First-principles data

Crystal, Space group, Case, Theory, Remark, Result, expt.
AlBP2, #160, +2.4% shear strain between [1-100] and [0001], HSE, -, theoretical bandgap 1.23 eV, -
In3GaP2As2, #38, +2.25% shear strain between [100] and [010], HSE, -, lowest zone-center optical phonon frequency (negative if imaginary) 48.98 1/cm, -
ZrTa2VSi2, #8, -, GGA-PBEsol, -, E_f -0.56 eV atom⁻¹, -
CaAg4P2, Cmmm, +0.8% biaxial strain in the (001) plane, LDA, -, electronic density of states near the Fermi level (within about 0.2 eV) 0.269 states/eV per atom, -
VPdGe, #189, -, GGA-PBEsol, not the ground state, E_f -0.32 eV atom⁻¹, -
Hg3Zn3SeTe5, P3m1, -, GGA-PBEsol, -, elastic constant C44 14.80 GPa; Poisson's ratio (Hill) 0.336; longitudinal acoustic velocity (polycrystalline average) 3.127 km s⁻¹; polycrystalline shear wave velocity 1.554 km s⁻¹; Debye characteristic temperature from elastic data 166.7 K, -
cesium peroxide, #64, -, r2SCAN+D3(BJ)-ATM, -, E_f -1.18 eV atom⁻¹, Cs2O2 (Immm): formation enthalpy = -120.5 kcal/mol
HfTaTi2N4, #139, -, WC, -, electronic density of states near the Fermi level (within about 0.2 eV) 0.422 states/eV per atom, -